Calculated properties

| formula | case | functional | remark | adsorption energy, defined as E(adsorbate/surface) − E(surface) − E(free adsorbate) [eV] |
|---|---|---|---|---|
| HfBr4 on α-cristobalite SiO2(101) with 2.4 trimethylsiloxy and 2.4 OH groups per nm² | coverage 0.61 per nm², intact | rev-vdW-DF2//r2SCAN+rVV10 | not checked against measurements; distant slab atoms move, so it may depend on the cell's size; one of several forms of this termination | -0.58 |
| Me2AlCl adsorbed on the Si(100)-(2×1) surface with each dimer atom capped by one F | coverage 0.85 per nm², intact | RPA+rSE@PBEsol//r2SCAN+rVV10 | not checked against measurements; counts from the monomer, though the vapour can be largely dimers; at best metastable, as a reacted form is lower in r2SCAN+rVV10 | -0.92 |
| Co(EtCp)2 adsorbed on hydroxylated α-Al2O3(0001), with 15.3 bridging OH per nm² | coverage 0.73 per nm², intact | r2SCAN+rVV10 | not checked against measurements | -1.01 |
| SiMe3(NMe2) adsorbed on fluorinated monoclinic HfO2(-111), with 18.3 F per nm² | coverage 0.76 per nm², intact | rev-vdW-DF2//r2SCAN+rVV10 | not checked against measurements; the surface is metastable, as it has a lower form; a bond of the surface opens | -1.20 |